First-principles data

When a (100)-oriented surface of SeS$_2$ (P1) (outermost layer S, subsurface 2 Se, from the bulk band edges) is calculated with r2SCAN+rVV10, the VBM depth below vacuum is 5.78 eV.